First-principles data

1. 51R-SiC (space group #160), T = 300 K: r2SCAN cubic forces at classical thermal displacements percent of harmonic 10, four phonon percent of heat carrying phonons scattering 1, tunnelling percent of conductivity 1
2. ordered Cd0.25Zn0.75Se (space group #115), T = 300 K: r²SCAN+rVV10 cubic forces at classical thermal displacements percent of harmonic 22, four phonon percent of heat carrying phonons scattering 17, tunnelling percent of conductivity 1
3. Sr3Cu2O5 (space group #71), T = 300 K: r2SCAN cubic forces at classical thermal displacements percent of harmonic 16, four phonon percent of heat carrying phonons scattering 5, tunnelling percent of conductivity 5
4. MgSb2Se4 (space group #12), T = 300 K: r²SCAN+rVV10 cubic forces at classical thermal displacements percent of harmonic 19, four phonon percent of heat carrying phonons scattering 6, tunnelling percent of conductivity 6
5. defect chalcopyrite CdGa2Se4 (space group I-4), at 600 K: r²SCAN+rVV10 cubic forces at classical thermal displacements percent of harmonic 26, four phonon percent of heat carrying phonons scattering 17, tunnelling percent of conductivity 4
6. ordered Cd0.5Zn0.5SnAs2 (space group #82), T = 600 K: r²SCAN+rVV10 cubic forces at classical thermal displacements percent of harmonic 26, four phonon percent of heat carrying phonons scattering 24, tunnelling percent of conductivity 3
7. MnP-type NiGe, T = 600 K: r2SCAN cubic forces at classical thermal displacements percent of harmonic 28, four phonon percent of heat carrying phonons scattering 12, tunnelling percent of conductivity 8
8. InHf3F15 (space group #167), T = 300 K: r2SCAN cubic forces at classical thermal displacements percent of harmonic 16, four phonon percent of heat carrying phonons scattering 16, tunnelling percent of conductivity 26